crystal & case & method & remark & result \\
\hline
(100) silicon substrate, originally bare with buckled dimers in a p(2×2) pattern, that has taken up 5.1 × 10¹⁴ F atoms cm⁻² & recoil ejection of F from the surface, outermost F atom with 1 F-Si bond to the surface, recoil along the outward surface normal, 1.18 nm² cell, 0 K & r2SCAN molecular dynamics & not checked against measurements & outward E_kin of F after escape (estimate for 6.887 eV recoil) 0.18 eV; outward E_kin of F after escape (estimate for 8.308 eV recoil) 1.90 eV \\
fluorinated α-Al2O3(1-102), with 8.2 terminal F and 8.2 bridging F per nm² & recoil ejection of F from the surface, fluorine at a depth of 0.01 Å from the slab's highest atom, attached through 1 F–Al bond, recoiling perpendicularly outward, 0 K, 1.22 nm² cell & r2SCAN molecular dynamics & not checked against measurements & outward E_kin of F after escape (estimate for 8.636 eV recoil) 0.60 eV; outward E_kin of F after escape (estimate for 10.1 eV recoil) 2.45 eV \\